First-principles data

orthorhombic Sr2Zn3O5 [Immm, #71], (010) slab / r2SCAN / surface energy σ: 0.8 J m-2
orthorhombic Mo2BeB [Amm2, #38], (013) slab / r2SCAN / surface energy σ: 3.5 J m-2
Pr2SeS2 [P-3m1], (0001) surface / r2SCAN / surface energy σ: 0.4 J m-2
Bi24O33(AsO4)2 [P222], (111) surface / r2SCAN (remark: perhaps lowered by a distortion) / surface energy σ: 0.6 J m-2